Ti2InC (P6_3/mmc); r²SCAN; volume 15.0 Å³/atom
RhOsO4 (Cmmm); r²SCAN; largest atomic moment 0.20 μB; magnetisation 0.00 T; size of the spin polarisation at Fermi level 0.0 %; lead of parallel spins over the best other order -7.9 meV per magnetic atom
Zr2Ni3Si4 (Cmce); r2SCAN, for the best-conducting or the mean polarisation (remark: above a zero of ε1 at 0.75 eV that is too damped to count); energy of the lowest plasmon for the best-conducting or the mean polarisation 19.37 eV
Sr2CaF6 (Immm); r2SCAN, of the electrons alone, at long wavelengths; refractive index 1.474; birefringence 0.001
LiTi2Mo (Fm-3m); anisotropic Eliashberg theory in PBEsol; superconducting temperature by anisotropic Eliashberg theory 0.5 K
TlCu2Te2 (I4/mmm); r2SCAN, for the best-conducting or the mean polarisation; energy of the lowest plasmon for the best-conducting or the mean polarisation 1.51 eV
CsTlCl2 (Fm-3m); r2SCAN+rVV10; density 5.52 g/cm³; energy above competing phases 27 meV/atom; cohesive energy 3.19 eV/atom
Rb2NbVO6 (C2/m); r²SCAN; net moment 0.00 μB/atom